hybrid DFT (HSE06) predicts that Cu$_{10}$NiCo$_{3}$ [C2] has a net magnetic moment μ of 0.4 μB per atom.

DFT (LDA) predicts that an iridium monoboride(100) slab [Cmcm] (6.0 Å film) has a density of electronic states g(E) within roughly 0.2 eV on either side of the Fermi level of 0.460 states/eV per atom.

AM05 gives Pd$_{2}$HfSr [P4/mmm] a density of electronic states g(E) within roughly 0.4 eV on either side of the Fermi level of 0.587 states/eV per atom.

DFT (r2SCAN) predicts that SbAs$_{3}$Ag$_{4}$Se$_{8}$ [R-3m] has an E$_{form}$ of -0.1 eV/atom.